Q: What does transition-state theory on HSE06-D3(BJ)//r2SCAN+rVV10 give for the reaction O-H* + MoO2Br2 → O-MoO2Br* + HBr at a full inhibitor layer of bis(dimethylamino)dimethylsilane (bound by SiMe2(NMe2)2 + H* → SiC4H12N* + C2H7N; 2.1 per nm²), less one molecule per cell, on a-SiO2 (4.1 OH/nm²) (10 Pa gas pressure, 1.45 nm² cell) (remark: not checked against measurements; a higher saddle may lie on the way; an unconfirmed saddle; one patch of a glass that a learned potential made; the reference layer relaxed to a lower form; the slab has a lower form; with estimated vibrations)?
A: The Arrhenius activation energy of the reaction from the adsorbed state (400 °C) is 0.73 eV, the log10 of the rate constant of the reaction from the adsorbed state in s⁻¹ (400 °C) is 7.5, the log10 of the reverse rate constant in s⁻¹ (400 °C) is 10.0 and the log10 of the reaction probability per collision (400 °C) is -4.5.